DFT results

| Compound | Symmetry | Case | Method | Remark | Result |
|---|---|---|---|---|---|
| monoclinic HfO₂ | P2₁/c | Na_Hf defect, overall spin moment 3 μB when the defect charge is +2, 2 μB when it is +1 | HSE06 | the spin is unsure; the same atoms are lower as another defect; from an extrapolated curve; such values missed their lab check | Franck–Condon energy E_FC in final charge state +2, from the ground-state geometry of initial charge state +1 1.05 eV; S (q = +2, from the q = +1 geometry) 32 |
| GaN | - | (V_Ga–F_N) defect complex, overall spin moment 1 μB when the defect charge is 0, 0 μB when it is -1 | r²SCAN | such values missed their lab check | Franck–Condon energy E_FC in final charge state 0, from the ground-state geometry of initial charge state -1 0.34 eV; S (q = 0, from the q = -1 geometry) 7.7; effective vibrational energy ħΩ of the charge 0 state along the 0/-1 configuration coordinate 32 meV; Franck–Condon energy E_FC in final charge state -1, from the ground-state geometry of initial charge state 0 0.50 eV; S (q = -1, from the q = 0 geometry) 11; effective vibrational energy ħΩ of the charge -1 state along the 0/-1 configuration coordinate 39 meV |